| Formula | Symmetry | Method | Remark | Magnetic moment [μB per atom] |
|---|---|---|---|---|
| monoclinic InS<sub>2</sub> | C2/m, monoclinic | r²SCAN+rVV10 | - | 0.00 |
| CsTi4S8 | R-3m | r2SCAN | the magnetic order is undecided | 0.04 |
| hexagonal Cu<sub>2</sub>Ni<sub>3</sub>Tb | P6/mmm, hexagonal | r2SCAN | 4f moments left out | 0.00 |
| tetragonal AgPd<sub>9</sub>Ta<sub>2</sub> | I4/mmm, tetragonal | r2SCAN | - | 0.00 |
| stannite-type SnHgCu<sub>2</sub>Se<sub>4</sub> | - | r²SCAN+rVV10 | - | 0.00 |
| triclinic Tl<sub>3</sub>GeTe<sub>3</sub> | P-1, triclinic | r²SCAN+rVV10 | - | 0.00 |
| tetragonal RuTa<sub>4</sub> | I4/m, tetragonal | r2SCAN | - | 0.00 |
| cubic Rh<sub>3</sub>HfC | Pm-3m, cubic | r²SCAN+rVV10 | the magnetic order is undecided | 0.06 |
| orthorhombic CuNi<sub>2</sub>Ti | Pmmn, orthorhombic | r2SCAN | - | 0.00 |
| monoclinic ZrPbTl<sub>2</sub>Se<sub>4</sub> | C2/c, monoclinic | r2SCAN | - | 0.00 |
| rhombohedral Pt<sub>2</sub>IrSc<sub>4</sub> | R-3m, rhombohedral | r2SCAN | - | 0.00 |
| tetragonal V<sub>8</sub>TaZr<sub>3</sub>Ca<sub>4</sub>O<sub>32</sub> | I-42m, tetragonal | r2SCAN | - | 0.00 |
| monoclinic TiC<sub>2</sub>O<sub>6</sub> | P2<sub>1</sub>/c, monoclinic | r²SCAN+rVV10 | - | 0.00 |
| In4SeS5 | Pmmn | r2SCAN | - | 0.00 |
| rhombohedral Mg<sub>4</sub>GeSi | R-3m, rhombohedral | r²SCAN+rVV10 | - | 0.00 |
| tetragonal K<sub>4</sub>SiSe<sub>4</sub> | P4<sub>2</sub>/nmc, tetragonal | r²SCAN+rVV10 | - | 0.00 |
| rhombohedral Al<sub>2</sub>Zn<sub>2</sub>O<sub>5</sub> | R3m, rhombohedral | r2SCAN | - | 0.00 |
| rhombohedral CrMn<sub>2</sub>SbO<sub>6</sub> | R3, rhombohedral | r²SCAN+U | - | 0.00 |
| hexagonal Ga<sub>4</sub>SiC<sub>4</sub> | P6<sub>3</sub>mc, hexagonal | HSE06 | - | 0.00 |
| tetragonal Pd<sub>2</sub>SrSb<sub>2</sub> | P4/nmm, tetragonal | r²SCAN+rVV10 | - | 0.00 |
| tetragonal VFeSbO<sub>6</sub> | P4<sub>2</sub>nm, tetragonal | HSE06 | - | 0.00 |
| monoclinic NbMg<sub>31</sub>C<sub>48</sub> | Cm, monoclinic | r2SCAN | - | 0.00 |
| monoclinic Ta<sub>16</sub>NiBa<sub>7</sub>O<sub>48</sub> | Cm, monoclinic | B3LYP | the magnetic order is undecided | 0.03 |
| cubic Mo<sub>3</sub>Ta | Fm-3m, cubic | r2SCAN | - | 0.00 |